Calculated properties

compound; symmetry; system; method; calculated largest spacing between adjacent energy levels near the Fermi level [eV]; calculated highest occupied to lowest unoccupied eigenvalue gap [eV]
PZT 50/50; Pmm2; -; HSEsol; 3.338; 3.338
Ge2 Hf1 O8 Zr1; I4̄; -; vdW-DF-C09; 3.962; 3.962
MgZn5O6; P3m1; neutral O vacancy (site 2 of 6), 36-atom cell; HSE06@PBE; 2.307; 2.307
CuAu-ordered InAlAs₂; P4̄m2; -; vdW-DF2; 0.753; 0.753